formula	case	theory	remark	C_Q (e²qQ/h) of ⁶⁷Zn [MHz]	quadrupolar asymmetry parameter η_Q
amorphous InGaZnO4 with a low mass density of 4.75 g cm⁻³	Zn atom (neighbours O at 1.92 and 1.94 Å; H at 1.53 Å; nearest metal Zn at 2.87 Å; 1.53 Å from the defect) at an O vacancy holding one H (charge -1; as H on metal; the missing O was bonded to 2 In and 1 Zn; nearest metals In at 1.4 Å, In at 2.4 Å, Zn at 2.6 Å, Ga at 3.1 Å and In at 3.7 Å)	HSE06 on r2SCAN geometries	such values missed their lab check; a learned potential made the glass; metals trap two of the electrons, and in HSE06 such forms are almost never as stable as charge +1	52.3	0.66